Calculated properties

Q: What does transition-state theory on rev-vdW-DF2//r²SCAN+rVV10 (no better than guessing on published processes) give for the initial uptake of MoCl5 after the inhibitor diethyl disulfide (100 Pa; a layer with a one-molecule gap in each cell wherever it stays) on adsorbate-free W(110) against non-crystalline Si₃N₄ with 4.3 NH₂ and 4.3 NH per square nanometre (precursor partial pressure 10 Pa) (remark: this method missed its lab check on sticking probabilities; first steps on ideal surfaces, not a film's selectivity; one patch of a glass that a learned potential made; the slab has a lower form; this approach missed its lab check on selectivity; uptake on Si3N4 may be too high; uptake on W(110) is rough)?
A: The log10 of the ratio of the uptake rate on W(110) to that on Si₃N₄ at 250 °C is 0.0 and the log10 of the ratio of the uptake rate on W(110) to that on Si₃N₄ at 400 °C is 0.5.